Computed values

Crystal, Space group, System, Functional, Remark, Result
B₂NP, Pmc2₁, "(110)-oriented surface, film 10.0 angstroms in thickness", HSE12, -, conduction band minimum below the vacuum level 3.70 eV
Ga₂AlIr₃Sr₃Ba₃, Cm, -, HSE06, -, calculated Eg 0.00 eV
Ir₈Mg, -, "(110) surface slab, t_film ≈ 12 Å, surface ∥ parent {100}_cubic, outermost Ir → Pt", PBEsol, -, density of states N(E) averaged over approximately EF ± 0.2 eV 1.138 states/eV per atom
HfScN, P3m1, "neutral Hf monovacancy, 27-atom supercell, elemental reference states", HSE06, doubtful: it includes the strain energy of another functional's geometry, ΔEf 3.20 eV
GaIr₂Ca₂Si, P4mm, "neutral Ir-on-Ca antisite defect (8-fold site), 24-atom simulation cell", r²SCAN, -, density of states N(E) averaged over approximately EF ± 0.4 eV 0.346 states/eV per atom
AgSr₂, -, "(101) surface slab, approximately 10 Å thick, with In on the outermost Sr sites", PBEsol, -, avg. NN distance rNN 3.038 Å; thickness excluding van der Waals radii 7.136 Å; substituent–host NN distance in the slab 2.797 Å
Ti6CSb2, P-62m, "Cl substituting for C, 1 in 6", SOGGA, doubtful: it includes the strain energy of another functional's geometry, substitutional energy 0.66 eV
SnNiMg₁₄, P6̄m2, "neutral B in an interstitial position, 32-atom supercell, elemental reference states", HSE06, doubtful: it includes the strain energy of another functional's geometry, ΔEf 1.12 eV
Cu₃FeZr₄, P4/mmm, "(110)-oriented surface, film 6.8 angstroms in thickness", PET-OMat-S (machine-learned potential), -, surface energy γ 1.52 J m-2
NiTaSi, Pnma, "(100)-oriented surface, film 9.2 angstroms in thickness", MACE-MPA-0 (machine-learned potential), -, surface energy γ 2.98 J m-2
Al₃Zr₂, Fdd2, -, r2SCAN+rVV10, -, density of states N(E) averaged over approximately EF ± 0.4 eV 0.528 states/eV per atom
AuRhFe₂, -, "(100) surface slab, ~8 Å thick ({110} of the parent tetragonal lattice)", r²SCAN, -, net magnetic moment μ 1.79 Bohr magnetons per atom
Al₇AgPt₅Ru₂, Cm, "neutral Pt monovacancy (site 5 of 5), 45-atom supercell, elemental reference states", r²SCAN, -, ΔEf 2.91 eV
MoBi₆O₁₂, R3̄, "Ge-for-Bi substitution, 1 out of 18", HSE06, -, calculated largest gap near EF 1.920 eV; calculated E_gap (HOMO-LUMO) 1.920 eV; total magnetic moment per cell 1 μ_B; maximum atom-resolved spin moment 0.508 μ_B
Ga₃RhSc₂, P6₃/mmc, -, PBEsol, without LO-TO splitting, highest-frequency Γ mode without LO–TO splitting 305 cm⁻¹
BaMgCu2, R-3m, -, r2SCAN+SOC, -, formation energy from the elements -0.03 eV/atom
Cr₅CsS₈, C2/m, "Cl-for-S substitution (site 1 of 4), doped with 12.5% chlorine", PBEsol, "not the ground state; doubtful: the moment doesn't fit the electron count, so bands are partly filled on this k-mesh", total magnetic moment per cell 15.02 μ_B; maximum atom-resolved spin moment 2.913 μ_B
Pt₂W, C2/m, -, TM, -, calculated Eg 0.00 eV
Ca₈Sb₅Te, I4̄, "neutral Sb monovacancy (site 2 of 2), 28-atom supercell, elemental reference states", HSE06, doubtful: it includes the strain energy of another functional's geometry, ΔEf 1.40 eV
VS2N3Cl2, P-1, "P substituting for N (next to 1 S and 1 V), 16.7% P", TM, -, total magnetic moment per cell 2 μ_B
SnIrRuTi, I4̄m2, "neutral Ru-on-Ti antisite defect, 32-atom supercell, elemental reference states", HSE06, doubtful: it includes the strain energy of another functional's geometry, ΔEf 2.68 eV
Co₆MoTi, P4/mmm, "neutral Mo-on-Ti antisite defect, 32-atom supercell, elemental reference states", PET-OMat-S (machine-learned potential), -, ΔEf 1.05 eV
Ir₄Ru, I4/m, "(100)-oriented surface, film 9.0 angstroms in thickness", HSE06, -, calculated Eg 0.00 eV
Y2Ni3Cu, P63/mmc, "(10-10) surface, 8.8 Å film", r2SCAN+rVV10, -, surface energy γ 1.62 J m-2
AlCoMn₂, P4mm, -, PBEsol, doubtful; without LO-TO splitting, highest-frequency Γ mode without LO–TO splitting 362 cm⁻¹
Ga₅Ti₂, P4/mbm, "(100)-oriented surface, film 13.6 angstroms in thickness", HSE06, -, calculated Eg 0.00 eV
InHgPSe, R3m, "(112̄0)-oriented surface, film 10.5 angstroms in thickness", PBEsol, -, surface energy γ 0.43 J m-2
Bi2Se2ICl, Pmn21, -, r²SCAN, -, electron band mass 0.46 m₀
Pt₇Sc, Fm3̄m, "neutral Pt monovacancy (next to 12 Pt), 32-atom simulation cell", r²SCAN, -, density of states N(E) averaged over approximately EF ± 0.4 eV 0.968 states/eV per atom
Pd8Si, I4/mmm, -, PET-MAD-S 1.6 (machine-learned potential), -, volume per atom 14.6 A^3/atom
Ti3TaNb, C2/m, "(110) surface, 12.8 Å film", PBEsol, -, surface energy γ 2.26 J m-2
RhZrMg₂, P4mm, "(110)-oriented surface, film 9.2 angstroms in thickness", r²SCAN, -, avg. NN distance rNN 2.749 Å; vertical distance between the film's topmost and bottommost nuclei 6.997 Å; closest atom–atom distance 2.530 Å